Computed values

- ordered Hf0.5Ti0.5Te2 (space group P2/m), freestanding sheet, 3-layer stack: optB86b-vdW work function 5.05 eV
- RuOsNa2F12 (space group C2): optPBE-vdW (remark: doubtful: it includes the strain energy of another functional's geometry) energy of mixing from NaRuF6 and NaOsF6 in the P312 structure 0.062 meV/atom
- Ga3N2P(100) slab (space group Imm2), d_slab = 6.8 Å: PET-OMAD-S (machine-learned potential) surface energy 1.08 J/m²
- Na2CrO4 (space group I-42m), (100) surface, 11.0 Å film: PBEsol ionization energy 6.58 eV
- Li2O (space group Fm-3m), (311) surface, 9.7 Å film: HISS (remark: doubtful: it includes the strain energy of another functional's geometry) surface energy 1.66 J/m²
- Sn3Pd2RhY2La(010) slab (space group Amm2), d_slab = 19.4 Å: HSE03 work function 3.21 eV
- Sn4Ti7(10-11) slab (space group R-3m), d_slab = 14.3 Å: HSE06 density of states within about 0.2 eV of the Fermi level 0.636 states/eV per atom
- MgHf4Zr5 (space group P4/mmm), (101) surface, 9.3 Å film: HSE06 density of states within about 0.2 eV of the Fermi level 0.912 states/eV per atom